Computed values

TASK run on rock salt PbPo (1 1 0), film thickness 13.9 Å finished: ionization potential = 4.64 eV
PBEsol+D3(BJ) run on Cd₃S₂Te (1 0 0) (Imm2, orthorhombic), film thickness 4.3 Å finished: ionization potential = 5.80 eV
TASK run on ordered Cd₀.₅Hg₀.₅S (1 1 0) (I-42d, tetragonal), film thickness 4.1 Å finished: ionization potential = 5.92 eV
HSE06 run on CdZn₄SeTe₄ (11-20) (R3m, rhombohedral), film thickness 8.6 Å finished: ionization potential = 5.85 eV
LDA run on ordered PtS₀.₅Se₁.₅ (P2₁/m, monoclinic), 2D sheet, thickness 1 layer finished: ionization potential = 5.96 eV
rev-vdW-DF2 run on SrHgPb (P63mc), (11-20) surface, 10.0 Å film finished: ionization potential = 3.52 eV
HSE06 run on sodium silver chloride NaAg₂Cl₃ (I4/mmm, tetragonal), (1 0 0) facet, film thickness 7.8 Å finished: ionization potential = 6.40 eV
r2SCAN run on MgZn₂S₂Se (1 0 0) (Imm2, orthorhombic), film thickness 9.7 Å finished: ionization potential = 6.16 eV
HISS run on In₈TeS₂Se₅ (Pm, monoclinic), 2D sheet, thickness 1 layer (remark: doubtful) finished: ionization potential = 6.61 eV
PBEsol run on Pb₄CdS₃Se₂ (11-20) (R3m, rhombohedral), film thickness 4.2 Å finished: ionization potential = 4.94 eV
HSE06 run on WMoS4, neutral S-on-W antisite in a sheet, 24-atom cell finished: ionization potential = 5.84 eV
r2SCAN+rVV10 run on lutetium zirconium oxide Lu₂Zr₂O₇ (C2/m, monoclinic), (1 1 0) facet, film thickness 16.3 Å finished: ionization potential = 6.79 eV
rSCAN run on GaAl4N5 (I-4), (100) surface, 10.4 Å film finished: ionization potential = 6.00 eV
HSE06 run on lithium aluminum gallium oxide Li₃AlGa₂O₆ (Cm, monoclinic), (0 1 0) facet, film thickness 9.2 Å finished: ionization potential = 7.04 eV
TPSS run on BaSrZr2O6 (I-42m), (100) surface, 11.6 Å film finished: ionization potential = 5.79 eV
HISS run on cesium rhodium oxide Cs₄RhO₄ (C2/m, monoclinic), (0 1 0) facet, film thickness 13.2 Å finished: ionization potential = 5.01 eV